Computed values

compound  space group  case  theory  remark  ΔE_sub [eV]
La2Bi  I4/mmm  Ta substituting for La (5-fold site), 1 in 20  PET-MAD-S 1.6 (machine-learned potential)  -  4.50
wurtzite cadmium selenide  -  Te at the Se position (Te_Se), 1 in 18  PBE  -  0.43
Zr2InC MAX phase  P63/mmc  Zn substituting for In, 1 in 8  LDA  doubtful: it includes the strain energy of another functional's geometry  1.14
Bi2Sb2S3Te3  -  Pb at the Sb position (Pb_Sb) (site 1 of 2) in a sheet, 1 in 4  PW91  doubtful: it includes the strain energy of another functional's geometry  0.04
MgCdZn6O8  Cm, No. 8  P at the O position (P_O) (site 2 of 6), 1 in 16  r2SCAN  -  4.73
ordered Ta0.5Nb0.5C  P-6m2, No. 187  W at the Nb position (W_Nb), 1 in 9  PET-OMat-S (machine-learned potential)  -  -0.18
NbMoS4  P-6m2, No. 187  As at the S position (As_S) (next to 3 Nb), 1 in 16  LDA  doubtful: it includes the strain energy of another functional's geometry  2.28
TaNb3C3  R3m, No. 160  Ti at the Nb position (Ti_Nb) (site 2 of 3), under +1.5% of biaxial strain in the (0001) plane (on the ordered crystal's own axes), 1 in 12  PET-OMAD-S (machine-learned potential)  -  -0.36
Ga2S2Te  I41md  Hg substituting for Ga, 1 in 12  PBEsol  -  1.85
InAlNSb  R3m, No. 160  Si at the N position (Si_N), 1 in 7  PBE  doubtful: it includes the strain energy of another functional's geometry  0.45
HfZrCN  P3m1, No. 156  Se at the N position (Se_N), 1 in 9  PBEsol  doubtful: it includes the strain energy of another functional's geometry  4.05
hexagonal cesium magnesium chloride  -  Ba at the Cs position (Ba_Cs), 1 in 6  PBE  -  1.77
TiMoSe2Te2  P-6m2, No. 187  As at the Se position (As_Se), under -0.8% of biaxial strain in the (0001) plane (on the ordered crystal's own axes), 1 in 8  PET-MAD-S 1.6 (machine-learned potential)  doubtful: it includes the strain energy of another functional's geometry  1.03
ordered GeS0.25Se0.75  -  P at the S position (P_S) in a sheet, 1 in 4  PET-OMat-S (machine-learned potential)  doubtful: it relaxed to a cell whose proportions differ from the given one's by over 8%  1.12
ordered InP0.2As0.8  Cm, No. 8  Se at the As position (Se_As) (site 1 of 4), 1 in 12  LDA  doubtful: it includes the strain energy of another functional's geometry  -0.18
TaTi3Si4  Pmmm, No. 47  Sc at the Ti position (Sc_Ti) (site 2 of 3), 1 in 12  PBEsol  -  0.36